First-principles data

Task: estimate the PBE result for Sc3Al2N5 (I4/mmm, #139).
Answer: heat of formation -1.47 eV per atom

Task: estimate the PBEsol result for Nb2TiVO8 (Pmmm, #47) (+3% biaxial strain in the (001) plane).
Answer: V/N 11.4 Å3/atom